## Zn₂GeSiN₄ (space group Pc, monoclinic), uniaxially strained by -1.5% along [001]
PET-OMat-S (machine-learned potential) results
volume: 11.1 Å³/atom

## CdSnO2 (space group P4mm)
LDA results
remark: doubtful: it relaxed to a cell whose proportions differ from the given one's by over 8%
volume: 15.8 Å³/atom